LaGaO$_{3}$ [P2$_{1}$/m] by r2SCAN meta-GGA -> formation energy per atom -2.66 eV atom⁻¹
Ir$_{2}$Si$_{3}$ [Pbcn] by r2SCAN meta-GGA -> formation energy per atom -0.44 eV atom⁻¹